We ran PBE on a sheet of Sn2GeTe5Se and found that its average DOS within approximately ±0.4 eV of the Fermi level is 0.529 states/eV per atom and its ΔE_mix vs. isostructural 2D Sn2GeSe6 and 2D Sn2GeTe6 is 16.28 meV/atom.

When Zn_Mg (site 1 of 4) in LiMg7 in P-6m2, no. 187 (site fraction 1/28) is calculated with PBEsol, the average DOS within approximately ±0.4 eV of the Fermi level is 0.385 states/eV per atom.

When HfTiSi4 in C2/m is calculated with PBE, the average DOS within approximately ±0.4 eV of the Fermi level is 0.282 states/eV per atom.

We ran r2SCAN+rVV10 on Bi_V in WVS4 in P-6m2, no. 187 (site fraction 1/4) and found that its average DOS within approximately ±0.4 eV of the Fermi level is 0.233 states/eV per atom, its spin polarization near E_F is 10.46 %, its total spin moment per cell is 3.32 μB and its largest atomic spin magnetic moment is 1.125 μB.

When C_B in AlB2-type manganese diboride (site fraction 1/16) is calculated with PBE, the average DOS within approximately ±0.4 eV of the Fermi level is 0.325 states/eV per atom, the total spin moment per cell is 0.000 μB and the largest atomic spin magnetic moment is 2.383 μB.

When PtPdSe4 in P2/m, no. 10 is calculated with rVV10, the average DOS within approximately ±0.4 eV of the Fermi level is 0.367 states/eV per atom.

We ran GFN1-xTB (tight binding) on v_S (q = 0) (site 3 of 4) in TaW3S4Se4 in P3m1, no. 156 (periodic cell with 36 atoms) and found that its average DOS within approximately ±0.4 eV of the Fermi level is 0.284 states/eV per atom.

We ran PBEsol on TiMoRh3Co3 in P4mm, no. 99 and found that its average DOS within approximately ±0.4 eV of the Fermi level is 0.881 states/eV per atom.